{"formula": "Pb3GeS3Se", "sg": "R3m", "xc": "HLE17", "remark": "doubtful", "harmonic mean of the directional hole effective masses [m_e]": 0.223}
{"formula": "CsNaHgSe2", "sg": "I-4m2", "xc": "TASK", "harmonic mean of the directional hole effective masses [m_e]": 0.657}
{"formula": "PdTeO3", "sg": "P21/m", "xc": "LDA", "harmonic mean of the directional hole effective masses [m_e]": 1.512}
{"formula": "MgHgZn2Te4", "sg": "R3m", "xc": "r2SCAN-L", "harmonic mean of the directional hole effective masses [m_e]": 0.253}